We ran HSE06+D3(BJ) on an arsenic substitutional on germanium (As<sub>Ge</sub>) in La<sub>2</sub>GeI<sub>2</sub> in R-3m (1 of 7 replaced) and found that its maximum atom-resolved spin moment is 0.049 Bohr magnetons.
When Mg<sub>2</sub>Ni<sub>4</sub>C (001) in I4<sub>1</sub>/amd (11.2 Å thick film) is calculated with GGA-PBEsol, the surface energy σ is 1.51 J m-2.